Calculated properties

formula; system; functional; remark; negative base-10 logarithm of the acid dissociation constant at 25 °C
aqueous-phase conversion of [Ru(H2PO4)2(H2O)4]⁺ to [Ru(H2PO4)2(OH)(H2O)3] with release of H⁺; ligand, in any protonation state: phosphate; PBE0-D3(BJ)/SMD//B3LYP-D4 with no outer waters and a literature proton hydration energy; "the same calculation in ωB97M-V/SMD missed its lab check; the method's mean absolute error on like measurements is 4.1 log units"; 1.9
the aqueous equilibrium [Bi(NO3)(H2O)7]²⁺ ⇌ [Bi(NO3)(OH)(H2O)5]⁺ + H2O + H⁺; ligand, in any protonation state: nitrate; r2SCAN-D4/SMD//B3LYP-D4 with 12 explicit outer waters; "the same calculation in ωB97M-V/SMD missed its lab check; the method's mean absolute error on like measurements is 2.6 log units; a species often fell apart among outer waters; a species may have a lower form"; 2.7